[r²SCAN] monoclinic PtCo4Pd in P2/m: mean density of states in a window of roughly ±0.2 eV centred on E_F = 0.778 states/eV per atom, spin polarization P close to the Fermi level = -59.54 %, largest atomic spin magnetic moment = 2.039 μ_B
[r²SCAN] tetragonal SrPt2GaAl in I-4m2: mean density of states in a window of roughly ±0.2 eV centred on E_F = 0.438 states/eV per atom, orientationally averaged unscreened plasma frequency = 5.882 eV, ω_p (basal plane) = 6.516 eV, free-carrier plasma energy in the c direction = 4.344 eV, ρ_0λ averaged over transport directions = 11.37 10⁻¹⁶ Ω m², bulk resistivity × MFP, basal plane = 9.100 10⁻¹⁶ Ω m²